* La4AgTe3 (Pm-3m): r2SCAN K_0 55 GPa
* Sc3TiN4 (Pm-3m, no. 221): G0W0@r2SCAN G0W0 electron lifetime at 2 eV 4.0 fs, inelastic mean free path of electrons at 2 eV from one-shot GW 2.0 nm, inelastic mean free path of electrons at 5 eV from one-shot GW 0.79 nm, inelastic lifetime τ of 2 eV holes in the G0W0 approximation 26.2 fs, hole λ_inel (2 eV, G₀W₀) 12.6 nm
* Y7Rh3 (P63mc, no. 186): r2SCAN shear modulus μ 21 GPa, Young's modulus E 57 GPa
* Zr3HgO (Cmcm), (021) surface: r2SCAN+rVV10 WF 4.2 eV
* Mn2Pd5Zn (Cmmm, no. 65): r2SCAN largest site-resolved magnetic moment 4.17 μB, μ_0M 0.90 T, magnitude of the spin polarisation of the Fermi-level density of states 4 %, E(lowest non-FM order) − E(FM) 27 meV per magnetic atom
* carbon (C) (Immm, no. 71): r2SCAN+rVV10 K_0 47 GPa [measured: C (diamond, Fd-3m): bulk modulus 440 GPa]
* KGdS2 (R-3m, no. 166): r2SCAN Λ_50 at 300 K (phonon BTE, r2SCAN) 21.5 nm, fractional four-phonon contribution to the inverse lifetime of heat-carrying phonons at 300 K from Boltzmann transport theory at the r2SCAN level 7.1 %
* InAl2P3 (Imm2, no. 44): r2SCANh high-frequency dielectric constant ε_∞ 7.68, lowest zone-center optical phonon frequency 98 cm-1, highest phonon frequency at Γ with the non-analytical term correction 486 cm-1